First-principles data

*CHCHCHCC → *CCHCHCC + *H over Mo(111) / harmonic transition-state theory on RPBE//rev-vdW-DF2 / log₁₀ of the forward rate constant k_f (s⁻¹) at 200 °C: 7.3 / log₁₀ of the forward rate constant k_f (s⁻¹) at 300 °C: 8.4 / log₁₀ of the forward rate constant k_f (s⁻¹) at 400 °C: 9.1 / log10(k_rev/s⁻¹) at 300 °C, per site at unit coverages: 7.5
reaction of adsorbed H2 with adsorbed I to give adsorbed HI and adsorbed H on the (100) surface of TiN terminated by both N and Ti / harmonic transition-state theory on optB88-vdW//rev-vdW-DF2 (remark: the same calculation in rev-vdW-DF2 missed its lab check on barriers; no saddle, and the path may rise further) / log10 of the site-normalized forward rate constant in s⁻¹ at unit coverages, 200 °C: -6.5 / log10 of the site-normalized forward rate constant in s⁻¹ at unit coverages, 300 °C: -3.3 / log10 of the site-normalized forward rate constant in s⁻¹ at unit coverages, 400 °C: -1.0 / log10(k_rev/s⁻¹) at 300 °C, per site at unit coverages: 13.0
surface reaction MoO2(NH)(ads) → MoO(NH)(ads) + O(ads) on the Mo/N-terminated (001) plane of β-Mo2N / harmonic transition-state theory on rev-vdW-DF2 (remark: this method missed its lab check on barriers; the saddle has no imaginary mode on a rigid slab) / log₁₀ of the forward rate constant k_f (s⁻¹) at 200 °C: 3.1 / log₁₀ of the forward rate constant k_f (s⁻¹) at 300 °C: 4.8 / log₁₀ of the forward rate constant k_f (s⁻¹) at 400 °C: 6.0 / log10(k_rev/s⁻¹) at 300 °C, per site at unit coverages: 6.1
CH3C(CH2)(O)C(CH)CH2* + O* → CH3C(CH)(O)C(CH)CH2* + OH* step on the (10-11) surface of Ru / harmonic transition-state theory on r2SCAN+rVV10//rev-vdW-DF2 (remark: the same calculation in rev-vdW-DF2 missed its lab check on barriers) / log10 of the site-normalized forward rate constant in s⁻¹ at unit coverages, 200 °C: -4.1 / log10 of the site-normalized forward rate constant in s⁻¹ at unit coverages, 300 °C: -1.1 / log10 of the site-normalized forward rate constant in s⁻¹ at unit coverages, 400 °C: 1.1 / log10(k_rev/s⁻¹) at 300 °C, per site at unit coverages: 3.3
*CH3NHC → *CH2NHC + *H over Ir(111) / harmonic transition-state theory on r2SCAN+rVV10//rev-vdW-DF2 (remark: the same calculation in rev-vdW-DF2 missed its lab check on barriers) / log₁₀ of the forward rate constant k_f (s⁻¹) at 200 °C: 2.2 / log₁₀ of the forward rate constant k_f (s⁻¹) at 300 °C: 3.8 / log₁₀ of the forward rate constant k_f (s⁻¹) at 400 °C: 4.9 / log10(k_rev/s⁻¹) at 300 °C, per site at unit coverages: 6.6
surface reaction cyclo[C(CH2CH3)(SiI3)CHCHCHCH](ads) → EtCp(ads) + SiI3(ads) on NiSi(111) with mixed Ni/Si termination / harmonic transition-state theory on r2SCAN+rVV10//rev-vdW-DF2 (remark: the same calculation in rev-vdW-DF2 missed its lab check on barriers; the saddle is mainly another motion than the bond's breaking; further bonds break past the saddle) / log₁₀ of the forward rate constant k_f (s⁻¹) at 200 °C: 4.0 / log₁₀ of the forward rate constant k_f (s⁻¹) at 300 °C: 5.7 / log₁₀ of the forward rate constant k_f (s⁻¹) at 400 °C: 6.9 / log10(k_rev/s⁻¹) at 300 °C, per site at unit coverages: -11.3 / log10 of the reaction probability per gas-surface collision at 300 °C: 0.0
reaction TiI4* + Si* → TiI3* + SiI* on Si-terminated C54-TiSi2(111) precovered with 8.8 Si per nm², lateral cell area: 1.36 nm² / harmonic transition-state theory on rev-vdW-DF2 (remark: this method missed its lab check on clean surfaces' barriers; may be too fast, as any rise to the separated fragments isn't counted) / log10 of the site-normalized forward rate constant in s⁻¹ at unit coverages, 200 °C: 8.7 / log10 of the site-normalized forward rate constant in s⁻¹ at unit coverages, 300 °C: 9.3 / log10 of the site-normalized forward rate constant in s⁻¹ at unit coverages, 400 °C: 9.8
*RhO(CH2CHCH2) → *Rh(CH2CHCH2) + *O over Rh(211) / harmonic transition-state theory on optB88-vdW//rev-vdW-DF2 (remark: the same calculation in rev-vdW-DF2 missed its lab check on barriers) / log₁₀ of the forward rate constant k_f (s⁻¹) at 200 °C: 9.2 / log₁₀ of the forward rate constant k_f (s⁻¹) at 300 °C: 10.0 / log₁₀ of the forward rate constant k_f (s⁻¹) at 400 °C: 10.5 / log10(k_rev/s⁻¹) at 300 °C, per site at unit coverages: 7.7